Simulation summary

## interstitial H in amorphous In-Sn-Zn oxide (In:Sn:Zn = 3:1:2), Fermi level at the conduction band minimum, against ½H2
r²SCAN results
remark: a learned potential made the glass; not checked against measurements; some of its traps are shallow in r2SCAN, and may ionise in a larger cell
formation energy spread (1σ) over sites at charge -1: 0.22 eV

## SiO$_{2}$(101) (α-cristobalite, 4.9 single silanols/nm²), band of the rock of CH3 bonded to O (6 modes per cell) at the reacting site before the step O-Hf(OMe)3* + H2O → O-Hf(OH)(OMe)2* + MeOH (earlier: Hf(OMe)4 monomer binds at O-H and loses OMe as MeOH), computational cell 1.6 nm² in area
rev-vdW-DF2 results
remark: not checked against measurements
per-cell infrared absorption intensity for light polarized normal to the surface: 5.3 km/mol

## bare θ-TaN(0001), ending in Ta, C atom (in CH2; bonded to 2 H, and to 3 Ta of the surface) of reacted SiMe3(NMe2) (split into C4H12NSi (on Ta), CH2 (on Ta) and H (on Ta)), coverage 1.12 × 10¹⁴ cm⁻²
r2SCAN ΔSCF on r2SCAN+rVV10 geometries results
remark: not checked against measurements; the surface is metastable, as it has a lower form; other products may be lower
core-level C 1s binding-energy shift (relative to C bonded to 3 H and Si in gaseous SiMe3(NMe2), after adding the adsorbate-free surface's work function): -1.28 eV
initial-state C 1s CLS (ref.: C bonded to 3 H and Si in gas-phase DMATMS, work function Φ of the adsorbate-free surface added): 2.45 eV
final-state contribution to the C 1s core-level shift relative to C bonded to 3 H and Si in gas-phase SiMe3(NMe2) (work function of the adsorbate-free surface added): -3.73 eV

## Zn_Al defect near the interface between amorphous Al$_{2}$O$_{3}$ and the amorphous In$_{3}$GaZn$_{2}$O$_{8}$ beneath it, at a depth of 0.7 Å in amorphous Al$_{2}$O$_{3}$ from interface 2, 5-fold coordinated by O
HISS results
remark: one site in one model; shallow levels aren't counted
q(E$_{F}$ = E$_{VBM}$), a-In$_{3}$GaZn$_{2}$O$_{8}$: 0.00 e
q(E$_{F}$ = E$_{CBM}$), a-In$_{3}$GaZn$_{2}$O$_{8}$: -1 e

## amorphous HfAl2O5, one triplet O2 molecule, at one cell's bottleneck, in a ring of 3 Al, 2 Hf and 5 O atoms, centred 1.55 Å from the nearest atom of the undisturbed glass, closest contact O to Al 2.09 Å
r2SCAN+rVV10 results
remark: a learned potential made the glass; bonds of the glass change; the search can miss sites where the gas takes an electron or reacts; for the intact gas, which may also react with the glass; the gas is partly an ion, which semilocal DFT favours; the barrier is only a lower bound for its path; a lower path may be missing
hopping distance for the barrier crossing: 1.5 Å
largest net host-atom displacement for the hop across the barrier: 0.6 Å
migration energy E$_{m}$ for that individual jump from its shallower side, computed with coarser settings: 0.05 eV
single-jump E$_{a}$ from the more stable side (coarser settings): 0.49 eV

## Si(100)-(2×1), with one I on each dimer atom, etch step (*Si)2(*SiI)SiI → the surface without it + SiI2(g) (SiI2 leaving, with its neighbour's I), 1.18 nm² cell
RPBE//r2SCAN+rVV10 results
remark: r2SCAN+rVV10 missed its lab check on desorption; a ligand bridges two atoms, which the equation doesn't show; for the first to leave a perfect terrace; includes the strain of a crowded layer
reaction energy including product desorption: 2.87 eV

## aminated monoclinic HfO2(001), with 3.8 bridging NH2 and 3.8 bridging OH per nm², O atom (bonded to C, and to Hf of the surface; accepting an H bond from O) of intact adsorbed acetylacetone (enol), coverage 0.95 per nm²
r2SCAN ΔSCF on r2SCAN+rVV10 geometries results
remark: not checked against measurements; the surface is metastable, as it has a lower form; at best metastable, as a reacted form is lower
O 1s core-electron binding energy (CEBE) shift referenced to O attached to C in an isolated Hacac molecule: -0.35 eV
initial-state part of the O 1s shift (relative to O bonded to C in gaseous Hacac): 0.95 eV
O 1s CLS, final-state (screening) term, relative to O bonded to C in gaseous Hacac: -1.30 eV

## the reaction Al(CH3)2ClF* → Al(CH3)2F* + Cl* on Al/Ru-terminated RuAl(110)
rev-vdW-DF2 results
remark: this method missed its lab check; an adsorbate has partly split
intrinsic activation energy of the surface step, from the adsorbed reactant: 0.05 eV

## gold (100) surface, bare before adsorption, with 8.9 × 10¹⁴ H atoms/cm² adsorbed, periodic surface cell, 1.34 nm² in area
rev-vdW-DF2//r2SCAN+rVV10 results
remark: r2SCAN+rVV10 missed its lab check on level shifts
Φ: 5.28 eV
Δφ vs. the unmodified surface: -0.02 eV

## the sixth intermediate in the aqueous cleavage of the Si-N bond of Si(NH2)3-N(CH3)SiH3 (a cluster model of SiCN) by HF with H3O⁺, 3 further explicit waters, etchant at 1 mol/L, its parts already together, associative path; at this point: adduct
B3LYP-D4/C-PCM results
silicon–nitrogen separation along the bond to the leaving group: 2.023 Å

## gas-phase dissociation Co(NH2)(chd) → Co(NH2) + chd, chd: 1,3-cyclohexadiene
CCSD(T)//ωB97X-D3(BJ) results
remark: not checked against measurements; a ground state's spin is unsure; spin-contaminated
0 K bond dissociation energy: 2.20 eV

## amorphous In-Zn-O with In:Zn = 1:5, O atom (neighbours Zn at 1.98 Å (which has 4 O), Zn at 2.02 Å (4 O), In at 2.18 Å (5 O), In at 2.34 Å (5 O); 2.62 Å from the defect) at an O vacancy holding one H (charge +1; as H on metal; the missing O was bonded to 2 In and 1 Zn; nearest metals Zn at 2.0 Å, In at 2.1 Å, In at 2.5 Å, Zn at 2.8 Å and Zn at 3.2 Å)
r2SCAN ΔSCF results
remark: not checked against measurements; a learned potential made the glass; without the cell's charged background, about 0.2 eV higher per unit of positive charge
ΔE$_{B}$(O 1s) with respect to the pristine-film O average: -0.13 eV